Calculated properties

Within PBE0, vacancy-ordered double perovskite Cs2TeBr6 [Fm-3m] is found to have a calculated direct gap Eg^dir of 3.66 eV.